Computed values

compound	space group	method	result
Ca1 O6 Sn1 Ti2	Amm2, orthorhombic	DFT (r2SCAN)	one-dimensional rms displacement of Ca atoms at 0 K 0.049 Å; one-dimensional rms displacement of Ti atoms at 0 K 0.039 Å; one-dimensional rms displacement of Sn atoms at 0 K 0.037 Å; one-dimensional rms displacement of O atoms at 0 K 0.059 Å
As1 Ca1 Rb1	P4/nmm, tetragonal	r2SCAN+rVV10	one-dimensional rms displacement of Rb atoms at 0 K 0.061 Å; one-dimensional rms displacement of Ca atoms at 0 K 0.053 Å; one-dimensional rms displacement of As atoms at 0 K 0.048 Å